Calculated properties

compound & symmetry & case & functional & result \\
\hline
trigonal MgRh$_{4}$Ir$_{4}$ & P$\bar{3}$m1, No. 164 & - & r2SCAN & avg. imaginary dielectric constant from band-to-band transitions (800–2500 nm) 89.9; average C$_{abs}$/V of a small sphere in water (λ = 700–1350 nm) 1.7 μm² per μm³; average C$_{abs}$/V of a small sphere in water (λ = 400–700 nm) 8.4 μm² per μm³ \\
tetragonal AcNi$_{2}$As$_{2}$ & I4/mmm, No. 139 & - & r2SCAN & avg. imaginary dielectric constant from band-to-band transitions (800–2500 nm) 27.7; average C$_{abs}$/V of a small sphere in water (λ = 700–1350 nm) 7.9 μm² per μm³; average C$_{abs}$/V of a small sphere in water (λ = 400–700 nm) 21.3 μm² per μm³ \\
tetragonal CdIn$_{2}$ & I4/mmm, No. 139 & - & r2SCAN & avg. imaginary dielectric constant from band-to-band transitions (800–2500 nm) 42.4; average C$_{abs}$/V of a small sphere in water (λ = 700–1350 nm) 1.0 μm² per μm³; average C$_{abs}$/V of a small sphere in water (λ = 400–700 nm) 3.5 μm² per μm³ \\
cubic LuNiCu$_{4}$ & F$\bar{4}$3m, No. 216 & - & r2SCAN & avg. imaginary dielectric constant from band-to-band transitions (800–2500 nm) 39.5; average C$_{abs}$/V of a small sphere in water (λ = 700–1350 nm) 4.9 μm² per μm³; average C$_{abs}$/V of a small sphere in water (λ = 400–700 nm) 22.4 μm² per μm³ \\
rhombohedral Pd$_{6}$Pt$_{9}$P$_{2}$ & R$\bar{3}$, No. 148 & - & r2SCAN & avg. imaginary dielectric constant from band-to-band transitions (800–2500 nm) 58.8; average C$_{abs}$/V of a small sphere in water (λ = 700–1350 nm) 3.4 μm² per μm³; average C$_{abs}$/V of a small sphere in water (λ = 400–700 nm) 15.8 μm² per μm³ \\
SrCa3Pt & Cmmm & - & r2SCAN & avg. imaginary dielectric constant from band-to-band transitions (800–2500 nm) 32.5; average C$_{abs}$/V of a small sphere in water (λ = 700–1350 nm) 7.0 μm² per μm³; average C$_{abs}$/V of a small sphere in water (λ = 400–700 nm) 50.6 μm² per μm³ \\
tetragonal Na$_{9}$Li$_{16}$Lu$_{6}$Ir$_{5}$ & P4/mmm, No. 123 & - & r2SCAN & avg. imaginary dielectric constant from band-to-band transitions (800–2500 nm) 14.1; average C$_{abs}$/V of a small sphere in water (λ = 700–1350 nm) 2.8 μm² per μm³; average C$_{abs}$/V of a small sphere in water (λ = 400–700 nm) 76.1 μm² per μm³ \\
tetragonal SrPd$_{2}$Ga$_{2}$ & I4/mmm, No. 139 & - & r2SCAN & avg. imaginary dielectric constant from band-to-band transitions (800–2500 nm) 27.0; average C$_{abs}$/V of a small sphere in water (λ = 700–1350 nm) 4.7 μm² per μm³; average C$_{abs}$/V of a small sphere in water (λ = 400–700 nm) 36.3 μm² per μm³ \\
tetragonal CaRh$_{2}$Si$_{2}$ & I4/mmm, No. 139 & - & r2SCAN & avg. imaginary dielectric constant from band-to-band transitions (800–2500 nm) 24.6; average C$_{abs}$/V of a small sphere in water (λ = 700–1350 nm) 5.8 μm² per μm³; average C$_{abs}$/V of a small sphere in water (λ = 400–700 nm) 21.1 μm² per μm³ \\
tetragonal Sr$_{2}$TiNbO$_{5}$S & P4mm, No. 99 & - & r2SCAN & avg. imaginary dielectric constant from band-to-band transitions (800–2500 nm) 1.9; average C$_{abs}$/V of a small sphere in water (λ = 700–1350 nm) 23.5 μm² per μm³; average C$_{abs}$/V of a small sphere in water (λ = 400–700 nm) 1.9 μm² per μm³ \\
V3CAs & Cmcm & - & r2SCAN & avg. imaginary dielectric constant from band-to-band transitions (800–2500 nm) 44.4; average C$_{abs}$/V of a small sphere in water (λ = 700–1350 nm) 4.4 μm² per μm³; average C$_{abs}$/V of a small sphere in water (λ = 400–700 nm) 15.8 μm² per μm³ \\
O3-NaTiS2 & R-3m & - & r2SCAN & avg. imaginary dielectric constant from band-to-band transitions (800–2500 nm) 5.1; average C$_{abs}$/V of a small sphere in water (λ = 700–1350 nm) 11.9 μm² per μm³; average C$_{abs}$/V of a small sphere in water (λ = 400–700 nm) 3.9 μm² per μm³ \\
monoclinic Sb$_{5}$Te$_{4}$ & C2/m, No. 12 & - & r2SCAN & avg. imaginary dielectric constant from band-to-band transitions (800–2500 nm) 27.6; average C$_{abs}$/V of a small sphere in water (λ = 700–1350 nm) 3.9 μm² per μm³; average C$_{abs}$/V of a small sphere in water (λ = 400–700 nm) 9.5 μm² per μm³ \\
cubic LiRhAl$_{2}$ & Fm$\bar{3}$m, No. 225 & - & r2SCAN & avg. imaginary dielectric constant from band-to-band transitions (800–2500 nm) 17.7; average C$_{abs}$/V of a small sphere in water (λ = 700–1350 nm) 2.3 μm² per μm³; average C$_{abs}$/V of a small sphere in water (λ = 400–700 nm) 32.9 μm² per μm³ \\
tetragonal SrMg$_{2}$Pd$_{2}$ & I4/mmm, No. 139 & - & r2SCAN & avg. imaginary dielectric constant from band-to-band transitions (800–2500 nm) 27.5; average C$_{abs}$/V of a small sphere in water (λ = 700–1350 nm) 4.8 μm² per μm³; average C$_{abs}$/V of a small sphere in water (λ = 400–700 nm) 28.7 μm² per μm³ \\
trigonal NbTeSe & P3m1, No. 156 & - & r2SCAN & avg. imaginary dielectric constant from band-to-band transitions (800–2500 nm) 18.7; average C$_{abs}$/V of a small sphere in water (λ = 700–1350 nm) 6.6 μm² per μm³; average C$_{abs}$/V of a small sphere in water (λ = 400–700 nm) 16.4 μm² per μm³ \\
tetragonal Th$_{3}$Ru & I$\bar{4}$2m, No. 121 & - & r2SCAN & avg. imaginary dielectric constant from band-to-band transitions (800–2500 nm) 91.8; average C$_{abs}$/V of a small sphere in water (λ = 700–1350 nm) 2.3 μm² per μm³; average C$_{abs}$/V of a small sphere in water (λ = 400–700 nm) 10.0 μm² per μm³ \\
Li2MgIr & P-43m & - & r2SCAN & avg. imaginary dielectric constant from band-to-band transitions (800–2500 nm) 30.5; average C$_{abs}$/V of a small sphere in water (λ = 700–1350 nm) 4.1 μm² per μm³; average C$_{abs}$/V of a small sphere in water (λ = 400–700 nm) 19.4 μm² per μm³ \\
BaCaNb2O6 & Imm2 & - & r2SCAN & avg. imaginary dielectric constant from band-to-band transitions (800–2500 nm) 1.2; average C$_{abs}$/V of a small sphere in water (λ = 700–1350 nm) 46.1 μm² per μm³; average C$_{abs}$/V of a small sphere in water (λ = 400–700 nm) 11.1 μm² per μm³ \\
tetragonal Na$_{3}$BaNiGe & P4/nmm, No. 129 & - & r2SCAN & avg. imaginary dielectric constant from band-to-band transitions (800–2500 nm) 25.2; average C$_{abs}$/V of a small sphere in water (λ = 700–1350 nm) 7.0 μm² per μm³; average C$_{abs}$/V of a small sphere in water (λ = 400–700 nm) 65.3 μm² per μm³ \\
BaRu2Ge2 & Fddd & - & r2SCAN & avg. imaginary dielectric constant from band-to-band transitions (800–2500 nm) 23.6; average C$_{abs}$/V of a small sphere in water (λ = 700–1350 nm) 6.4 μm² per μm³; average C$_{abs}$/V of a small sphere in water (λ = 400–700 nm) 17.5 μm² per μm³ \\
LiSr2Rh & Fm-3m & wavelength: 633, thickness: 10 & PBEsol & avg. imaginary dielectric constant from band-to-band transitions (800–2500 nm) 36.7 \\
Mg2Cd & I4/mmm & - & r2SCAN & avg. imaginary dielectric constant from band-to-band transitions (800–2500 nm) 51.9; average C$_{abs}$/V of a small sphere in water (λ = 700–1350 nm) 1.5 μm² per μm³; average C$_{abs}$/V of a small sphere in water (λ = 400–700 nm) 4.9 μm² per μm³ \\
cubic LiMg$_{2}$Ir & Fm$\bar{3}$m, No. 225 & - & r2SCAN & avg. imaginary dielectric constant from band-to-band transitions (800–2500 nm) 30.1; average C$_{abs}$/V of a small sphere in water (λ = 700–1350 nm) 4.3 μm² per μm³; average C$_{abs}$/V of a small sphere in water (λ = 400–700 nm) 20.1 μm² per μm³ \\